First-principles data

[GGA-PBEsol] Zn5CdMgS7 [R3m]: calculated VBM–CBM gap = 1.75 eV
[GGA-PBEsol] ε-InAu3, +0.75% biaxial strain in the (001) plane (remark: doubtful): strain-induced change in total energy = 1.010 meV atom⁻¹